compound & symmetry & system & method & minimum pair distance r$_{min}$ around Al sites [Å] \\
\hline
AlSb & Cm, monoclinic & initial space group Cm & DFT-PBEsol & 2.796 \\
AlTaO$_{4}$ & Pc, monoclinic & - & DFT-PBE & 1.840 \\